Simulation summary

Within PBEsol on HSE06 geometries, interstitial Ag in monoclinic HfO2 [P21/c] (charge 0, spin 1/2, about C1 symmetry, nucleus: O with 4 Hf at 2.06 to 2.38 Å and 1 Ag at 2.32 Å, 2.32 Å from the atom with the most spin) (remark: this charge is never the stable one) is found to have an a_iso(¹⁷O) of -40.8 MHz, an electron–nuclear dipolar coupling constant T for ¹⁷O (A∥ = A_iso + 2T) of -9.16 MHz, a ¹⁷O quadrupole coupling constant of 1.07 MHz and a Voronoi spin population of the atom of 0.068 electrons.
Within HSE06-D3(BJ)//r2SCAN+rVV10, the reaction O-H* + Si(OMe)4 + H2O → O-Si(OMe)3* + MeOH + H2O (first ligand exchange) on α-cristobalite SiO₂(101) slab with 4.9 single Si–OH groups per square nanometer of surface (1.63 nm² cell) (remark: not checked against measurements) is found to have a binding energy of both co-adsorbed molecules before reaction, negative if bound of -1.89 eV, an overall reaction energy ΔE (isolated reactants → isolated products) of -0.81 eV, a net energy change from isolated reactants to isolated products at the most favorable site examined of -0.98 eV, a ΔE_rxn from separated reactants to products still adsorbed on the surface of -1.84 eV and a combined desorption energy of both gaseous products of 1.03 eV.